According to r2SCAN+rVV10, ScInTe3 in R3m has a ρ of 5.46 g/cm^3, a decomposition energy (negative if stable) of 12 meV per atom and a cohesive energy of 3.79 eV per atom.

At the DFT-r2SCAN level, Ti6AlSb in Pm-3 shows a formation energy from the elements of -0.34 eV per atom.

At the DFT-r2SCAN level, MgCuSn3 in Cmmm shows a magnetization M of 0.00 μ_B/atom.

At the r2SCAN+rVV10 level, Y4Cu2AuSb8 in P-4m2 shows an atomic volume of 24.2 A^3/atom.